## silicon nitride Si-N hydrolysis (aqueous, H2PO4⁻-assisted, cluster model Si(OH)3-NH2), 3 additional explicit water molecules, 1 M etchant, associative mechanism
PBE0-D3(BJ)/SMD//B3LYP-D4 results
remark: this method missed its lab check; the change with temperature is unreliable; ωB97M-V's Si-N barriers are far below those from measured etch rates
log10 k (Eyring, per bond, k in s⁻¹, 80 °C, 1 M etchant): 8.8
log10 k (Eyring, per bond, k in s⁻¹, 160 °C, 1 M etchant): 7.7

## wet-etch step in which aqueous OH⁻ cleaves Si(OH)3-F at the Si-F bond, 3 additional explicit water molecules, 1 M etchant, associative mechanism
ωB97M-V/C-PCM//B3LYP-D4 results
remark: this method missed its lab check; the change with temperature is unreliable
log10 k (Eyring, per bond, k in s⁻¹, 80 °C, 1 M etchant): 5.6

## aqueous Ge-Sn scission with OH⁻ as the etching species (GeH3-SnH3 cluster for GeSn), 3 additional explicit water molecules, 1 M etchant, direct pathway without adduct formation
LC-ωPBE-D3(BJ)/SMD//B3LYP-D4 results
remark: this method missed its lab check; the change with temperature is unreliable
log10 k (Eyring, per bond, k in s⁻¹, 80 °C, 1 M etchant): -5.2

## aqueous cleavage of the Si-O bond of Si(OH)3-OCH3 (a cluster model of deposited SiO2) by HF2⁻, 3 additional explicit water molecules, 1 M etchant, associative mechanism
r2SCAN-D4/SMD//B3LYP-D4 results
remark: this method missed its lab check; the change with temperature is unreliable
log10 k (Eyring, per bond, k in s⁻¹, 80 °C, 1 M etchant): 5.4

## the aqueous cleavage of the Si-N bond of Si(NH2)2(OH)-NHSiH3 (a cluster model of silicon nitride) by HF with HCl, 3 further explicit waters, etchant at 1 mol/L, its parts already together, associative path
PBE0-D3(BJ)/SMD//B3LYP-D4 results
remark: this method missed its lab check; the change with temperature is unreliable; probably overstates the barrier, as another protonated group would leave first; ωB97M-V's Si-N barriers are far below those from measured etch rates
common logarithm of the transition-state theory (TST) rate per bond per second with 1 molar pre-associated etchant at 80 °C: 6.6

## the aqueous cleavage of the Si-Si bond of Si(OH)2-Si on an edge of a ten-atom cage cut from silicon and capped with H, as on a (100) face (a cluster model of silicon) by F⁻, 3 further explicit waters, etchant at 1 mol/L, associative path
PBE0-D3(BJ)/SMD//B3LYP-D4 results
remark: this method missed its lab check; the change with temperature is unreliable
log10 k (Eyring, per bond, k in s⁻¹, 80 °C, 1 M etchant): 5.0

## oxidation of the Si–Si bond in the silicon cluster model Si(OH)3–SiH3 by aqueous peracetic acid, 3 additional explicit water molecules, 1 M etchant, stepwise oxidation
PBE0-D3(BJ)/SMD//B3LYP-D4 results
remark: this method missed its lab check; the change with temperature is unreliable
log10 k (Eyring, per bond, k in s⁻¹, 80 °C, 1 M etchant): -1.0

## Si-Si bond oxidation by H2O2 in water (silicon cluster model SiH(OH)2-SiH3), 3 additional explicit water molecules, 1 M etchant, stepwise oxidation
PBE0-D3(BJ)/SMD//B3LYP-D4 results
remark: this method missed its lab check; the change with temperature is unreliable
log10 k (Eyring, per bond, k in s⁻¹, 80 °C, 1 M etchant): -0.8

## the aqueous cleavage of the Ge-O bond of Ge(OH)3-OSi(OH)3 (a cluster model of SiGe's oxide) by water, 3 further explicit waters, in pure water, associative path
LC-ωPBE-D3(BJ)/SMD//B3LYP-D4 results
remark: this method missed its lab check; the change with temperature is unreliable
decadic logarithm of the Eyring–Polanyi rate per bond in s⁻¹ at 80 °C in neat water: 3.3
decadic logarithm of the Eyring–Polanyi rate per bond in s⁻¹ at 160 °C in neat water: 3.0

## Si–C bond-breaking reaction of Si(OH)3-CH2SiH3 (a cluster modeling SiC or SiCO) with OH⁻ in water, 4 additional explicit water molecules, 1 M etchant, associative mechanism
ωB97M-V/C-PCM//B3LYP-D4 results
remark: this method missed its lab check; the change with temperature is unreliable; B3LYP-D4 and ωB97M-V disagree, so the saddle may be misplaced
log10 k (Eyring, per bond, k in s⁻¹, 80 °C, 1 M etchant): -2.2

## water-induced Si–Ge bond scission in aqueous SiH(OH)2-GeH3 (a molecular model of SiGe), neat H₂O, associative path, 3 added explicit H₂O
LC-ωPBE-D3(BJ)/SMD//B3LYP-D4 results
remark: this method missed its lab check; the change with temperature is unreliable; a lower path may exist; ωB97M-V's barriers for Ge and SiGe are far above those from measured etch rates
decadic logarithm of the Eyring–Polanyi rate per bond in s⁻¹ at 80 °C in neat water: -1.9
decadic logarithm of the Eyring–Polanyi rate per bond in s⁻¹ at 160 °C in neat water: -0.4

## reaction Si(SiH3)(OH)F-SiH3 + OH⁻ (Si-Si cleavage, aqueous, Si cluster model), 3 additional explicit water molecules, 1 M etchant, associative mechanism
ωB97M-V/C-PCM//B3LYP-D4 results
remark: this method missed its lab check; the change with temperature is unreliable
log10 k (Eyring, per bond, k in s⁻¹, 80 °C, 1 M etchant): 7.1